Simulation summary

formula	symmetry	system	theory	remark	result
ZnGePAs	#24	B(Ge) defect, 1 in 8	hybrid DFT (HSE06)	doubtful: it includes the strain energy of another functional's geometry	substitutional energy 1.4 eV
La3SnSb2	#71	(100) surface, 9.0 Å film	hybrid DFT (HSE06)	doubtful	computed electronic band gap 0.2 eV